Simulation summary

According to DFT-PBEsol, the (110) surface of Nb2Cr2CN (P4mm) (8.6 Å film) (remark: doubtful) has a surface energy σ of 2.16 J/m^2.
At the DFT-PBE level, the (0001) surface of rhombohedral Sb (R-3m) (11.1 Å film) shows a surface energy σ of 0.16 J/m^2.
At the DFT-r2SCAN level, hexagonal LiZn3 (0001) (#194) (8.7 Å thick film) (remark: doubtful: it includes the strain energy of another functional's geometry) shows a surface energy σ of 0.91 J/m^2.
In the lab, Cu (Fm-3m) shows a mean surface energy of 1.725 J/m². According to MACE-MPA-0 (machine-learned potential), fcc copper (110) (11.3 Å thick film) has a surface energy σ of 1.51 J/m^2.
According to PET-OMAD-S (machine-learned potential), MnP-type palladium monosilicide (010) (5.2 Å thick film) has a surface energy σ of 1.49 J/m^2.
According to DFT-PBE, orthorhombic GeNiPdSi (010) (#31) (5.7 Å thick film) has a surface energy σ of 1.22 J/m^2.
At the PET-OMAD-S (machine-learned potential) level, beta-AsLiSe2 (010) (13.5 Å thick film) shows a surface energy σ of 0.22 J/m^2.
According to DFT-PBEsol, hexagonal CrSn2 (0001) (#181) (7.4 Å thick film) has a surface energy σ of 0.57 J/m^2.